DFT results

2H-WS2 (P63/mmc) with a substitutional F_S density of 3.7×10²⁰ cm⁻³ (1% of the S sublattice), bulk layered, fixed cell of the undoped crystal (r2SCAN+rVV10), periodic neutral dopants, mirror-only m site, SOC excluded by TASK on r2SCAN+rVV10 geometries (remark: not checked against measurements; another form is close in energy, and other methods may prefer it) -> calculated mean energy of the majority-spin in-gap impurity band above the valence band maximum 0.32 eV, calculated energy of the in-gap impurity band bottom in the majority-spin channel with respect to the valence band edge 0.31 eV, calculated top of the majority-spin in-gap impurity band relative to the VBM 0.32 eV, in-gap impurity band filling (majority spin) 100 %, in-gap IB weight on F (majority spin, ↑) 6 %, combined contribution of the sites adjacent to the F dopant to the spin-majority defect band in the gap 62 %
c-BN:Ge (F-43m) with Ge_N on 3.12% of N sites, 2.7×10²¹ cm⁻³, periodic dopant array, charge state q = 0, cell fixed to the undoped r2SCAN lattice, local symmetry 3m, no SOC by HSE06 on r2SCAN geometries (remark: not checked against measurements; another form is close in energy, and other methods may prefer it) -> calculated mean energy of the majority-spin in-gap impurity band above the valence band maximum 1.92 eV, calculated energy of the in-gap impurity band bottom in the majority-spin channel with respect to the valence band edge 1.55 eV, calculated top of the majority-spin in-gap impurity band relative to the VBM 2.26 eV, in-gap impurity band filling (majority spin) 100 %, in-gap IB weight on Ge (majority spin, ↑) 33 %, combined contribution of the sites adjacent to the Ge dopant to the spin-majority defect band in the gap 28 %